DFT results

Q: What does DFT (PBE) give for PtNiSi2 (P4mm, tetragonal)?
A: The average volume per atom is 13 Å³ per atom.

Task: estimate the CHGNet 0.3.0+D3(BJ) (machine-learned potential) result for GaBNP (P-6m2, hexagonal) (-2.4% biaxial strain in the (0001) plane).
Answer: average volume per atom 15 Å³ per atom